Simulation summary

r2SCAN predicts that Mo₂As₂O (R3̄m, #166) (uniaxial strain ε = +1.5% along [0001]) has a lattice parameter a of 4.244 angstrom, a cell length c of 19.48 angstrom, a density ρ of 5.867 g/cc, a ⟨dNN⟩ of 2.116 angstrom, a minimum first-shell coordination distance d_min of O of 1.893 angstrom and a distance from O to its farthest first-shell neighbor of 1.893 angstrom.
PBEsol predicts that GaAl₂As₃ (P3m1, #156) (biaxial ε∥ = +1%, (112̄0) plane) has a calculated direct gap Eg,dir of 0.885 eV.
GW (G₀W₀@PBE) gives ordered In₀.₅Sc₀.₅N (P3m1, #156) (in the unit cell of InAlN₂) a calculated electronic band gap of 2.72 eV.
LDA predicts that SnHf₃Se₈ (P4̄, #81) (remark: doubtful: it relaxed to a cell whose proportions differ from the given one's by over 8%) has a volume per atom of 27.9 Å³/atom.
r2SCAN gives ordered BaZr₀.₅Ti₀.₅O₃ (Fm3̄m, #225) (uniaxially strained by -1.5% along [111], zero transverse strain) a strain energy per atom of 3.455 meV/atom and an applied uniaxial stress (σ > 0 for tension) of -4.923 GPa.
PBEsol predicts that ordered In₀.₃₇₅Ga₀.₆₂₅N (Pm, #6) has a conduction-band effective mass of 0.10 m0.
GW (G₀W₀@PBE) predicts that Si₂N₂O (Cmc2₁, #36) (biaxial ε∥ = +3%, (100) plane) has a calculated electronic band gap of 6.66 eV.
SevenNet-l3i5+D3(BJ) (machine-learned potential) predicts that CSi₃O₈ (C2, #5) has a bulk modulus B0 of 33 GPa.
PBE gives ordered Y₃Sc₀.₅In₀.₅N₄ (C2/m, #12) (uniaxial strain ε = +1.5% along [001]) a direction-averaged hole mass mh (harmonic mean) of 0.498 m0, a strain energy per atom of 2.460 meV/atom and an applied uniaxial stress (σ > 0 for tension) of 3.796 GPa.
r2SCAN predicts that LiTaS₃ (R3c, #161) has a volume per atom of 19.2 Å³/atom.
PBEsol gives ordered Sc₀.₅Al₀.₅N (P3m1, #156) (in the unit cell of InAlN₂) (remark: without LO-TO splitting) a highest Γ-point phonon frequency of 629 1/cm.
PBE+D3(BJ) gives BiAlO₃ (P4mm, #99) a density ρ of 7.988 g/cc, a ⟨dNN⟩ of 1.937 angstrom, a lattice parameter a of 3.640 angstrom, a cell length c of 4.455 angstrom and a minimum nearest-neighbour distance for Bi of 2.346 angstrom. In the lab, BiAlO3 (perovskite, R3c) shows a density of 8.201 g/cm³ (from unit-cell volume).
HSE06 gives a sheet of GeSSe (uniaxial strain of +2.4% in the sheet plane, transverse to the shortest primitive vector, no Poisson relaxation) a calculated electronic band gap of 0.69 eV.
PBE predicts that SnGe2 (P-6m2) (+1% biaxial strain in the (0001) plane) has a volume per atom of 28.3 Å³/atom.
WC predicts that B1 PbTe has a calculated electronic band gap of 0.75 eV. In experiments on PbTe (Fm-3m), the band gap is 0.31 eV (cubic, 298 K).
PBEsol predicts that CoCu₃In₄ (P3m1, #156) has an E_f of 0.30 eV per atom.
PBE predicts that SrCeO₃ (P3m1, #156) (biaxial ε∥ = -3%, (0001) plane) (remark: doubtful) has a direction-averaged hole mass mh (harmonic mean) of 3.810 m0.
PBE predicts that CuAu-ordered In₀.₅Ga₀.₅P has a calculated electronic band gap of 0.76 eV. In experiments on In0.5Ga0.5P (alloy, F-43m), the band gap is 1.98 eV.
PBEsol gives Mn₂Co₂N (Cmmm, #65) (remark: doubtful) a spin polarisation near the Fermi level of 38.03 %.
PBEsol gives CaZrO2I2 (P4mm) (at 0.5 GPa) a conduction-band effective mass of 0.75 m0.
GW (G₀W₀@PBE) gives rock-salt CsBr (Fm-3m) (at 2 GPa) a calculated electronic band gap of 7.08 eV. As measured, CsBr (Pm-3m) at ambient pressure has a band gap of 7.5 eV (mean value).
PET-OMAD-S (machine-learned potential) predicts that Y₂BiO₂ (I4/mmm, #139) (biaxial ε∥ = -0.75%, (001) plane) has a lowest optical phonon frequency at Γ (imaginary shown as negative) of 60.28 1/cm.
r2SCAN predicts that NiFe (Pm3̄m, #221) has an E_f of 0.04 eV per atom.
PBE predicts that Ca₂AgPb (Amm2, #38) (in the unit cell of Ca₂AgSn) has an electronic DOS in a window of about ±0.2 eV centered on the Fermi energy of 0.578 states/eV per atom and a Fermi velocity averaged over the Fermi surface of 4.245 10⁵ m/s.